Computed values

rev-vdW-DF2 gives chlorine loss from adsorbed CH₃Cl (CH₃Cl* → CH₃* + Cl*) on the Mo/Si-terminated (110) slab of tetragonal MoSi₂ a length of the breaking C-Cl bond in the transition state of 2.70 Å, a ν‡ (magnitude of the imaginary frequency, fixed slab) of 136 1/cm, a net QTAIM charge on the adsorbate in the transition state of -0.46 e and a zero-point energy correction to the forward activation energy of -0.15 eV.